Calculated properties

Ti4Ni15Ga [P4/mmm] by r2SCAN meta-GGA => Ti 3d orbital occupancy per atom 3.0, occupied Ti 3d band center relative to the Fermi level -2.85 eV, Ni 3d orbital occupancy per atom 8.9, occupied Ni 3d band center relative to the Fermi level -2.13 eV, Ga 4s orbital occupancy per atom 1.3, occupied Ga 4s band center relative to the Fermi level -7.43 eV
Br6CdCsTm [P312] by r²SCAN+rVV10 shifted to the HSE06 gap => zero-frequency electronic refractive index 1.75, ε_inf 3.07, refractive index n (λ = 589 nm) 1.79, optical birefringence (λ → ∞) 0.012, Δn at 589 nm 0.016, Abbe's number 29
ordered Ba3As1.5P0.5 [P21/c] by r²SCAN+rVV10 => nearest-neighbour Ba–P distance 3.10 Å, nearest-neighbour Ba–As distance 3.17 Å
InSc8Zr2 [C2/m] by r2SCAN meta-GGA => V/N 24.0 Å3/atom
La2NiRh3Ga4 [P-4m2] by r2SCAN meta-GGA => nearest-neighbour Ni–Ga distance 2.45 Å, nearest-neighbour Rh–Ga distance 2.45 Å, nearest-neighbour La–Ga distance 3.27 Å
Ta2VSe2S4 [R3m] by r²SCAN+rVV10 => magnetic moment at the V site 1.04 Bohr magnetons
MgO6RhTe [P-31c] by r2SCAN meta-GGA => d(log moment)/d(log volume) 0.06, bulk modulus B 125 GPa
PdTeTl [C2/m] by r²SCAN+rVV10 => Bader volume averaged over Tl sites 28.2 Å^3, Bader volume averaged over Pd sites 19.7 Å^3, Bader volume averaged over Te sites 32.4 Å^3